First-principles data

PBEsol ΔSCF on r²SCAN+rVV10 geometries gives a surface Ni atom (bonded to 4 Si, and to Cl of the adsorbate; 0.1 Å above the adsorbate-free surface's top heavy atom) beside intact adsorbed BCl3 on pristine NiSi(010) in the Pnma setting with b as the smallest lattice parameter (areal coverage of 0.89 per square nanometer) (remark: its lab check passed, but had no case like this; the thin slab distorts; the surface is metastable, as it has a lower form; at best metastable, as a reacted form is lower) a Ni 2p3/2 core-level shift with respect to the substrate line of -0.80 eV.